Task: estimate the r²SCAN+D3(BJ) result for anti-CdCl2-type Cs2O (R-3m) (+3% biaxial strain parallel to (0001), zero out-of-plane strain).
Answer: lowest optical phonon frequency at Γ (imaginary shown as negative) 52.18 cm⁻¹

Task: estimate the hybrid DFT (HSE06) result for Zr4HfCrN6 (C2/m).
Answer: net magnetic moment μ 0.15 μB per atom

Task: estimate the MACE-MPA-0 (machine-learned potential) result for Ti4NbN4 (I4/m) (remark: without LO-TO splitting).
Answer: highest optical phonon frequency at Γ 553 cm⁻¹

Task: estimate the Tersoff (force field) result for ordered Ge0.4Si0.6 (Imma) ((010) in-plane biaxial strain of +2%).
Answer: E(ε) − E(0) 9.683 meV atom⁻¹ and ⟨σ_∥⟩ (tension positive) 3.579 GPa

Q: What does DFT (r2SCAN) give for CaO8V3 (P2_1/m)?
A: The net magnetic moment μ is 0.08 μB per atom.

Q: What does EAM (force field) give for Ag6Au (R-3m) (pressurized to 2.5 GPa)?
A: The V/N is 17.1 A^3/atom.

Task: estimate the DFT (r2SCAN) result for P2Ru2Ta (P-3m1).
Answer: crystal density 9.978 g/cm^3, mean NN distance 2.328 Å, unit-cell parameter a 3.759 Å, unit-cell parameter c 6.053 Å and Ru-site bond length averaged over the 4 nearest neighbours 2.297 Å

Task: estimate the DFT (r2SCAN) result for ordered Hg0.6Zn0.4S0.2Te0.8 (R3m).
Answer: formation energy from the elements -0.31 eV/atom